Ba2ZnIn (I4/mmm) / optB88-vdW / calculated band gap E$_g$: 0.00 eV
cubic BaPtGa (P2$_1$3, #198) / HSE06 / calculated band gap E$_g$: 0.00 eV
monoclinic MgZn$_5$O$_6$ (100) surface (C2/m, #12), thickness t = 19.1 Å / HISS / calculated band gap E$_g$: 3.63 eV
orthorhombic CaNi$_2$P$_4$ (010) surface (Fddd, #70), thickness t = 9.2 Å / HISS / calculated band gap E$_g$: 0.00 eV